DFT results

Q: What does ωB97M-V without VV10//ωB97X-D3(BJ) give for gaseous SbHCl (name: chlorohydridoantimony)?
A: The dipole moment is 2.22 D.

Q: What does HSE06 give for Fe on the In site in c-In2O3 (In site, CN = 6 (O), d_avg = 2.19 Å, M = 4 μB (q = +1), 5 μB (q = 0)) (remark: such barriers missed their lab check, and real ones can be far lower)?
A: The classical capture barrier from the configuration-coordinate curves (electron capture at charge +1) is 0.11 eV and the Marcus capture barrier (electron capture at charge +1) is 0.23 eV.

Q: What does HSE06-D3(BJ)//r2SCAN+rVV10 give for the reaction [C4H9O3P]H* + MoCl5 → [C4H9O3P]MoCl4* + HCl at a full inhibitor layer of butylphosphonic acid (bound by BuPO3H2 + OH* → PC4H10O3* + H2O; 0.7 per nm²) on methyl-terminated amorphous SiO2 with residual OH (2.8 Si-CH3 and 1.4 OH per nm²), a model of SiOCH (surface cell area 1.45 nm²) (remark: not checked against measurements; one patch of a glass that a learned potential made; the slab may have a lower form)?
A: The transition-state energy (relative to the separated reactants) is -0.66 eV and the activation barrier (from the adsorbed state) is 0.86 eV.

Q: What does rev-vdW-DF2 give for Ru(chd)(CO)3 adsorbed on Ru(0001) precovered with 10.1 H per nm² (1.59 nm² cell, chd: 1,3-cyclohexadiene) (remark: the search may have missed a lower arrangement of the layer)?
A: The shortest bond from adsorbate Ru to surface Ru is 2.75 Å, the shortest bond from adsorbate C to surface Ru is 2.12 Å, the shortest bond from adsorbate O to surface Ru is 2.15 Å, the longest Ru-C bond length within the adsorbate is 2.26 Å, the longest C-C bond length within the adsorbate is 1.54 Å and the C-O bond length within the adsorbate is 1.25 Å.

Task: estimate the optB88-vdW//rev-vdW-DF2 result for Me-amd adsorbed on Rh(111) (Me-amd: N,N'-dimethylacetamidinate) (remark: the same calculation in rev-vdW-DF2 missed its lab check).
Answer: formation energy (against CH4(g), NH3(g) and H2(g)) 2.84 eV

Task: estimate the r2SCAN with HSE06 band edges result for Y on the Be site in bromellite (BeO) (remark: this method missed its lab check).
Answer: lowest stable charge -3 e

Task: estimate the r2SCAN+rVV10 result for the reaction [C6H5S]* + HfCp(NMe2)3 → NMe2* + [C6H5S]Hf(C5H5)(NMe2)2 (HfCp(NMe2)3 = (cyclopentadienyl)tris(dimethylamido)hafnium) at a full inhibitor layer of benzenethiol (bound by PhSH → C6H5S* + ½ H2; 5.4 per nm²), less one molecule per cell, on bare Cu(111) (1.48 nm² cell) (remark: not checked against measurements; a surface atom is drawn up, over an unknown barrier).
Answer: reaction energy (from the separated reactants to the adsorbed products) 1.57 eV

Task: estimate the LAK on r2SCAN geometries result for an O atom (bonded to 4 In; 2.72 Å from the defect) at an O vacancy (charge +2; the missing O was bonded to 4 In; nearest metals In at 2.1 Å, In at 2.3 Å, In at 2.3 Å, In at 2.6 Å and Zn at 3.0 Å) in a-In-Zn-O (cation ratio In:Zn = 1:1) (remark: such values missed their lab check; a learned potential made the glass).
Answer: quadrupole coupling C_Q of ¹⁷O 1.96 MHz

Task: estimate the rev-vdW-DF2 result for Cl in place of one Si atom in the top plane of the Ru/Si-terminated CsCl-type RuSi(110) surface (optimized geometry has Cl off its nominal site).
Answer: height of Cl above the clean surface's top atoms 1.57 Å, displacement of Cl from the lattice site 1.97 Å, distance from Cl to the nearest Ru 2.44 Å, Bader charge of Cl -0.47 e and largest displacement of a host atom 0.16 Å

Q: What does r²SCAN give for a Zn atom (bonded to 5 O; 3.05 Å from the defect) at interstitial H (charge -1; as H on metal; nearest metals Zn at 1.7 Å, In at 1.8 Å, Ga at 2.9 Å, Zn at 3.0 Å and In at 3.2 Å) in amorphous InGaZnO4 (remark: such values missed their lab check; a learned potential made the glass; usually not the lowest form at this charge; includes a lasting rearrangement of the glass)?
A: The quadrupole coupling C_Q of ⁶⁷Zn is 15.3 MHz and the field-gradient asymmetry η is 0.38.

Q: What does r2SCAN+rVV10 give for TaCl5/Si(100)-(2×1) with OH and H on opposite ends of each dimer and every OH on the same side of the row (associative (non-dissociative) adsorption at 0.85 nm⁻²)?
A: The shortest bond from adsorbate Ta to surface O is 2.16 Å, the shortest hydrogen bond (O-H···Cl, from the surface's H to the acceptor) is 2.37 Å and the largest change in Ta-Cl bond length on adsorption is 0.081 Å.

Q: What does r2SCAN + Landauer transport give for the Σ43 (335)[1-10] symmetric tilt grain boundary in CsCl-type IrAl (remark: this method missed its lab check on pure metals' clean boundaries; may not be converged)?
A: The specific resistance is 3.93 fΩ m², the mean electron reflection probability is 55.0 % and the Landauer conductance per area is 0.1397 ×10¹⁵ S/m².

Q: What does r2SCAN+rVV10 give for the etch step (*Ge)(*Si)SiCl2 + HCl(g) → (*Si)SiCl3 + *GeH (HCl breaking the Si-Ge back bond; once the site has reacted with 1 HCl) on Si0.5Ge0.5(100)-(2×1), with one Cl on each dimer atom (1.22 nm² supercell) (remark: includes the strain of a crowded layer; one random arrangement of the alloy)?
A: The Si-Cl distance at the transition state (a bond that the reaction forms) is 2.41 Å, the Ge-H distance at the transition state (a bond that the reaction forms) is 1.85 Å, the Cl-H distance at the transition state (a bond that the reaction breaks) is 1.78 Å, the Si-Ge distance at the transition state (a bond that the reaction breaks) is 2.51 Å and the lower bound on the transition state's imaginary frequency is 811 cm-1.

Q: What does rev-vdW-DF2 give for the reaction CCHCHCO* → CHCHC* + CO* on Ir(211)?
A: The C-C distance in the transition state (breaking bond) is 1.68 Å, the magnitude of the transition state's imaginary frequency (rigid slab) is 274 cm-1, the net Bader charge on the adsorbate in the transition state is -0.58 e and the zero-point correction to the forward barrier is -0.07 eV.

Q: What does r2SCAN+rVV10 give for an N atom (in H7NSi3; bonded to 3 Si, and to Si of the surface) of reacted trisilylamine (split into H7NSi3 (on Co and Si), H (on Co) and H (on Co and Si)) on clean CoSi2(111) surface with Si–Co–Si trilayer termination (areal coverage of 0.91 per square nanometer) (remark: other products may be lower)?
A: The shortest bond length N-Si is 1.78 Å, the longest bond length N-Si is 1.86 Å, the bond length N-Si (to the surface) is 1.89 Å and the height above the adsorbate-free surface's top heavy atom is 1.9 Å.

Task: estimate the r2SCAN ΔSCF on r2SCAN+rVV10 geometries result for a Cl atom (in Cl3Ti; bonded to Ti; Cl-Ti 2.17 Å) of reacted TiCl4 (split into Cl3Ti (on Al and O) and Cl (on Al)) on clean surface of Al2O3 in the amorphous phase (areal coverage of 0.90 per square nanometer) (remark: its lab check passed, but had no case like this; one small patch, and a learned potential made the glass; other products may be lower).
Answer: core-level Cl 2p3/2 binding energy (from the vacuum level of the adsorbate-free surface, calibrated to one measured line) 205.29 eV